First-principles data

According to r2SCAN meta-GGA, trinickel silicide (Pm-3m, cubic) has a bulk modulus B of 240 GPa.